rev-vdW-DF2 predicts that HBr adsorbed on Al/Sc-terminated Al3Sc(111) (remark: some starts fell apart, so it may be short-lived) has a shortest Br-Sc distance (adsorbate Br, surface Sc) of 2.93 Å and a bromine–hydrogen bond length in the adsorbate of 1.45 Å.